First-principles data

Ga2CuSc (space group Cmcm, orthorhombic), (010) face, 9.6 Å thick by r2SCAN+SOC → DOS within ~0.2 eV of E_F 0.473 states/eV per atom
Sn3AuNi (space group P21/c, monoclinic), (001) face, 8.4 Å thick by r2SCAN+rVV10 → DOS within ~0.2 eV of E_F 0.341 states/eV per atom
Co4NiIn5 (space group P4/mmm), (110) surface, 8.7 Å film by r²SCAN → DOS within ~0.2 eV of E_F 0.564 states/eV per atom, spin polarization near E_F -29.01 %, largest single-site spin moment (m_max) 1.797 μB
Mg2Pd (space group I4/mcm), (100) surface, 12.6 Å film by HISS (remark: doubtful) → DOS within ~0.2 eV of E_F 0.393 states/eV per atom
Eu2PBr (space group R-3m, rhombohedral), (10-10) face, 6.1 Å thick by r²SCAN (remark: doubtful) → DOS within ~0.2 eV of E_F 1.447 states/eV per atom
Ga6CuPd5 (space group Cmmm, orthorhombic), (010) face, 6.5 Å thick by r2SCAN+D3(BJ) (remark: doubtful) → DOS within ~0.2 eV of E_F 0.395 states/eV per atom
Au2ScMgSi2 (space group P-6m2, hexagonal), (11-20) face, 8.4 Å thick by TM → DOS within ~0.2 eV of E_F 0.439 states/eV per atom
MoV2Nb8 (space group C2/m, monoclinic), (001) face, 10.6 Å thick by GGA-PBEsol → DOS within ~0.2 eV of E_F 1.331 states/eV per atom
AlGaTi4N2 (space group P-6m2, hexagonal), (11-20) face, 7.4 Å thick by r²SCAN → DOS within ~0.2 eV of E_F 0.575 states/eV per atom
Nb2Se3 (space group P3m1), sheet, 1 layer by LDA → DOS within ~0.2 eV of E_F 0.483 states/eV per atom
SnRuMnTi (space group F-43m, cubic) by GGA-PBEsol → DOS within ~0.2 eV of E_F 0.738 states/eV per atom, mean magnitude of the group velocity on the Fermi surface 1.926 10⁵ m/s, spin polarization near E_F -86.83 %, VRH shear modulus G 96.19 GPa, isotropic Young's modulus in the Voigt–Reuss–Hill (VRH) scheme 249.6 GPa, stiffness matrix element C11 306.2 GPa
SrCu3 (space group P63/mmc), (11-20) surface, 10.4 Å film by GGA-PBEsol (remark: doubtful) → DOS within ~0.2 eV of E_F 0.538 states/eV per atom
AlPd2LaMg (space group P4/nmm, tetragonal), (100) face, 6.4 Å thick by WC → DOS within ~0.2 eV of E_F 0.660 states/eV per atom
SnAsTe3 (space group R3m), sheet, 2 layers by vdW-DF2 → DOS within ~0.2 eV of E_F 0.484 states/eV per atom
Au8In (space group C2/m), (100) surface, 17.2 Å film by LDA → DOS within ~0.2 eV of E_F 0.294 states/eV per atom
AuCaBa2 (space group R3m, rhombohedral), (11-20) face, 8.9 Å thick by SOGGA → DOS within ~0.2 eV of E_F 1.170 states/eV per atom
CuIr2Ta (space group I4/mmm, tetragonal) by rev-vdW-DF2 → DOS within ~0.2 eV of E_F 0.514 states/eV per atom, mean magnitude of the group velocity on the Fermi surface 5.433 10⁵ m/s
AlIn5 (space group Cmmm, orthorhombic), (010) face, 13.2 Å thick by HSEsol (remark: doubtful) → DOS within ~0.2 eV of E_F 0.373 states/eV per atom
AgMo5 (space group C2/m, monoclinic), (110) face, 7.7 Å thick by r2SCAN+SOC → DOS within ~0.2 eV of E_F 0.810 states/eV per atom
Ti4SiC2As (space group P-6m2, hexagonal) by vdW-DF3-opt1 → DOS within ~0.2 eV of E_F 0.455 states/eV per atom
CuIr (space group P4/nmm, tetragonal), (100) face, 10.8 Å thick by GGA-PBEsol → DOS within ~0.2 eV of E_F 0.883 states/eV per atom
Co3Hf2Ge, (10-10) surface slab, approximately 9 Å thick, indexed in the ordered unit cell, with Ni on the outermost Co sites by r²SCAN → DOS within ~0.2 eV of E_F 0.849 states/eV per atom
Ga2Mn2Se5 (space group P-3m1, trigonal) by LDA (remark: not the ground state) → DOS within ~0.2 eV of E_F 0.285 states/eV per atom, largest single-site spin moment (m_max) 4.073 μB
Sr4Mg3Ag, (110) film, about 11 Å thick (on the ordered crystal's own axes), with Eu for the outermost Sr by r²SCAN → DOS within ~0.2 eV of E_F 0.885 states/eV per atom, spin polarization near E_F 2.96 %, largest single-site spin moment (m_max) 7.191 μB
U2Co2Al (space group P4/mbm), (100) surface, 7.0 Å film by GAM (remark: doubtful) → DOS within ~0.2 eV of E_F 1.930 states/eV per atom, spin polarization near E_F 64.66 %, largest single-site spin moment (m_max) 2.814 μB
AlZn2Y4Mg (space group R-3m, rhombohedral), (10-10) face, 5.9 Å thick by r2SCAN+D3(BJ)-ATM → DOS within ~0.2 eV of E_F 0.998 states/eV per atom
HfNbCSn (space group P-3m1, trigonal), (11-20) face, 6.5 Å thick by HSE → DOS within ~0.2 eV of E_F 0.471 states/eV per atom
GaAuZr, (11-20) surface slab, ca. 9 Å thick by HSE → DOS within ~0.2 eV of E_F 0.528 states/eV per atom
La3RhAg2In3 (space group P-62m), (10-10) surface, 19.5 Å film by r²SCAN → DOS within ~0.2 eV of E_F 0.822 states/eV per atom
Al5Co2Rh2Ru (space group Cm, monoclinic) by GAM → DOS within ~0.2 eV of E_F 0.211 states/eV per atom
AuBi2Sb (space group R-3m), (10-10) surface, 11.2 Å film by r²SCAN → DOS within ~0.2 eV of E_F 0.483 states/eV per atom
AlInBSb3 (space group Cm, monoclinic), (010) face, 6.2 Å thick by GGA-PBEsol → DOS within ~0.2 eV of E_F 0.220 states/eV per atom